First-principles data

Formula & Space group & Functional & Result \\
\hline
Tl2NbBr6 & P21/c & r²SCAN+rVV10 & E above hull 0.0 meV/atom; atomisation energy per atom 3.30 eV atom⁻¹; crystallographic density D$_x$ 5.88 g cm⁻³; spin-orbit-corrected formation energy per atom -0.997 eV atom⁻¹ \\
AuAs$_2$Te & P2/m, #10 & r²SCAN & intraband plasma frequency 8.44 eV; v$_F$,rms 12.5 ×10⁵ m/s; ρ·λ 8.92 ×10⁻¹⁶ Ω m²; minimum plasma frequency 5.77 eV; maximum Drude plasma frequency 9.72 eV; ρ × λ (best axis) 6.89 ×10⁻¹⁶ Ω m² \\
Ag5Au3 & Cmmm & r²SCAN & intraband plasma frequency 8.07 eV; v$_F$,rms 13.0 ×10⁵ m/s; ρ·λ 10.2 ×10⁻¹⁶ Ω m²; minimum plasma frequency 7.91 eV; maximum Drude plasma frequency 8.30 eV; ρ × λ (best axis) 9.63 ×10⁻¹⁶ Ω m² \\
C$_{18}$H$_{18}$ClNOS & P-1, #2 & r²SCAN+rVV10 shifted to the HSE06 gap & long-wavelength refractive index 1.84; electronic part of the relative permittivity (ε$_{el}$) 3.37; RI at 589 nm 1.91; birefringence Δn at long wavelengths 0.267; optical anisotropy Δn (589 nm) 0.344; Abbe number 14 \\